r²SCAN run on Ru (space group P6_3/mmc), S at a vacancy trap site (remark: not checked against measurements; the small cell strains the interstitial, raising its energy) finished: common logarithm of the vacancy content per matrix atom that puts half of the S in S–vacancy complexes at 100 °C = -68.5, common logarithm of the vacancy content per matrix atom that puts half of the S in S–vacancy complexes at 400 °C = -38.8, common logarithm of the vacancy content per matrix atom that puts half of the S in S–vacancy complexes at 800 °C = -25.1